Computed values

Crystal  Symmetry  System  Theory  Result
TlAgCd2S4  P2221  neutral Ag vacancy, under silver-rich conditions  r2SCAN+rVV10  formation energy 1.14 eV
Li3Ga2N3  R-3m  -  HSE06 hybrid DFT  cell volume per atom 9.5 A^3/atom